Formula & Space group & Method & Density ρ [g/cc] & avg. NN distance r$_{NN}$ [Å] & Lattice constant a [Å] & Cell length c [Å] & Average nearest-neighbor distance at the 6-coordinate Pb site [Å] \\
\hline
Pb$_5$S$_2$Se$_3$ & R-3m, no. 166 & DFT-PBE & 7.705 & 3.050 & 4.335 & 53.11 & 3.066 \\